crystal, symmetry, case, functional, remark, result
VCo₄Al₃, P4/mmm, -, MACE-MPA-0 (machine-learned potential), -, ΔH_f -0.48 eV per atom
HfZr₂Pt₄Bi₄, Aem2, -, DFT-PBEsol, -, cell volume per atom 24.1 A^3/atom
C₁₂H₄I₄Se₂S₄, P1̄, -, r²SCANh, -, calculated band gap E_g 0.25 eV
Sr₂CoAuIn₄, Amm2, -, r²SCAN+rVV10, -, cell volume per atom 24.3 A^3/atom
C₂₂H₁₂N₂O₂S, P1̄, at a pressure of 3 GPa, rVV10, -, distance from O to its farthest first-shell neighbor 1.461 Å; relative volume change -12.32 %
Hf₃TiO₈, Pm3̄m, -, rSCAN, doubtful: it includes the strain energy of another functional's geometry, ΔH_f -3.66 eV per atom
ScPdNS, P4/mmm, -, DFT-PBEsol, -, lowest optical phonon frequency at Γ (imaginary shown as negative) -102.1 cm-1; reflectance at 589 nm 45.57 %; real part of the complex refractive index at 589 nm 1.623; k (589 nm) 2.247; real part of the complex refractive index at 193 nm 1.670; k (193 nm) 1.774
AuInS2, P42/m, -, DFT-PBEsol, doubtful: it relaxed to a cell whose proportions differ from the given one's by over 8%, harmonic mean of the directional hole effective masses 0.942 m₀
Fe₅CoPd₂Ni₂, P4/mmm, (001) in-plane biaxial strain of -1%, HISS, -, D(E) averaged from about 0.2 eV below to about 0.2 eV above E_F 0.357 states/eV per atom; spin polarization P close to the Fermi level -47.89 %; highest spin moment of any atom 3.402 μ_B
MgHg₂Zn₂S₅, C222₁, -, DFT-r2SCAN, -, electron effective mass 0.17 m₀
BaAg₂SiO₃Se, Cmm2, (100) in-plane biaxial strain of -1%, DFT-HSE06, -, cell volume per atom 18.1 A^3/atom
C₂H₇N₃S₂, P1̄, -, DD-r²SCANH, -, calculated band gap E_g 3.65 eV
Ni₂Co₃Cu₃Al₂, Pm, -, MACE-MPA-0 (machine-learned potential), -, B_0 156 GPa
CSe2, Pa-3, -, evGW0@PBEsol, -, calculated band gap E_g 4.50 eV
Ti₂Pd₃Au₄, C2/m, -, HISS+SOC, -, calculated band gap E_g 0.00 eV
NiPt2Cu4, R3m, -, DFT-r2SCAN, -, D(E) averaged from about 0.2 eV below to about 0.2 eV above E_F 0.525 states/eV per atom; spin polarization P close to the Fermi level -31.71 %; highest spin moment of any atom 0.921 μ_B